{"compound": "AlLa₃Mg(001) surface", "space_group": "Cmcm", "system": "film 8.2 angstroms in thickness", "method": "PBEsol", "surface energy [J/m2]": 0.86}
{"compound": "Pt2SnBi", "space_group": "Pmmn", "system": "(100) surface, 8.4 Å film", "method": "PBEsol", "surface energy [J/m2]": 1.00}
{"compound": "Sc₄GaC₂Bi(112̄0) surface", "space_group": "P6̄m2", "system": "film 8.4 angstroms in thickness", "method": "BEEF-vdW", "remark": "doubtful: it includes the strain energy of another functional's geometry", "surface energy [J/m2]": 1.31}
{"compound": "Sn₂Pt(001) surface", "space_group": "P2₁/c", "system": "film 12.0 angstroms in thickness", "method": "HSE06", "remark": "doubtful: it includes the strain energy of another functional's geometry", "surface energy [J/m2]": 0.71}
{"compound": "Zn₂Sc(101̄0) surface", "space_group": "P6₃/mmc", "system": "film 4.5 angstroms in thickness", "method": "r2SCAN+rVV10", "surface energy [J/m2]": 1.54}
{"compound": "Pb₂CGe(112̄0) surface", "space_group": "R3m", "system": "film 4.0 angstroms in thickness", "method": "PBEsol", "surface energy [J/m2]": 0.47}
{"compound": "CoMn₂Cr(110) surface", "space_group": "P4/mmm", "system": "film 8.1 angstroms in thickness", "method": "optPBE-vdW", "remark": "doubtful: it includes the strain energy of another functional's geometry", "surface energy [J/m2]": 2.58}
{"compound": "AlZnCuPd(110) surface", "space_group": "P4mm", "system": "film 6.4 angstroms in thickness", "method": "HSE06", "remark": "doubtful: it includes the strain energy of another functional's geometry", "surface energy [J/m2]": 1.22}
{"compound": "Al₃AgCo₂(110) surface", "space_group": "P4/mmm", "system": "film 10.0 angstroms in thickness", "method": "PBEsol", "surface energy [J/m2]": 1.87}
{"compound": "Cd₂OSe(100) surface", "space_group": "Cmc2₁", "system": "film 9.3 angstroms in thickness", "method": "PBEsol", "surface energy [J/m2]": 0.52}
{"compound": "Co3PtNi2", "space_group": "I41/amd", "system": "(001) surface, 5.3 Å film", "method": "PET-OMat-S (machine-learned potential)", "surface energy [J/m2]": 2.53}
{"compound": "PdNb₆Ta₅(001) surface", "space_group": "Immm", "system": "film 20.6 angstroms in thickness", "method": "PBEsol", "surface energy [J/m2]": 2.73}
{"compound": "In₅NP₃As(010) surface", "space_group": "Cm", "system": "film 6.1 angstroms in thickness", "method": "r2SCAN+D3(BJ)", "surface energy [J/m2]": 0.87}
{"compound": "Cd3Zn2SeTe4", "space_group": "R3m", "system": "(11-20) surface, 8.8 Å film", "method": "PBEsol", "surface energy [J/m2]": 0.27}
{"compound": "Cu₇Au₃(100) surface", "space_group": "C2/m", "system": "film 13.3 angstroms in thickness", "method": "HSE06", "remark": "doubtful: it includes the strain energy of another functional's geometry", "surface energy [J/m2]": 1.25}
{"compound": "GaIn₄AsSb₄(100) surface", "space_group": "Imm2", "system": "film 9.0 angstroms in thickness", "method": "BEEF-vdW", "remark": "doubtful: it includes the strain energy of another functional's geometry", "surface energy [J/m2]": 0.40}
{"compound": "Rb₂Cs₃I₅(100) surface", "space_group": "C2/m", "system": "film 22.9 angstroms in thickness", "method": "PBEsol", "surface energy [J/m2]": 0.22}
{"compound": "orthorhombic TlO4Cl", "space_group": "Pnma", "system": "(001) surface, 3.7 Å film", "method": "r2SCAN", "surface energy [J/m2]": 0.13}
{"compound": "α-cristobalite silica(001) surface", "system": "film 12.3 angstroms in thickness", "method": "r2SCAN", "surface energy [J/m2]": 2.23, "lab value": "SiO2 (amorphous): mean surface energy = 0.27 J/m² (surface enthalpy)"}
{"compound": "AlRh₂Mg₂(100) surface", "space_group": "P4/mbm", "system": "film 9.4 angstroms in thickness", "method": "PBEsol", "surface energy [J/m2]": 1.97}
{"compound": "Sr₂RaF₆(100) surface", "space_group": "I4/mmm", "system": "film 8.4 angstroms in thickness", "method": "PBEsol", "surface energy [J/m2]": 0.47}
{"compound": "Ta3Mo", "space_group": "Fm-3m", "system": "(110) surface, 6.9 Å film", "method": "PBEsol", "surface energy [J/m2]": 2.76}
{"compound": "CoNi3Cu2", "space_group": "P3m1", "system": "(11-20) surface, 7.4 Å film", "method": "r2SCAN", "surface energy [J/m2]": 2.29}
{"compound": "TaSiP(100) surface", "space_group": "P4/nmm", "system": "film 8.5 angstroms in thickness", "method": "HSE06", "remark": "doubtful: it includes the strain energy of another functional's geometry", "surface energy [J/m2]": 2.24}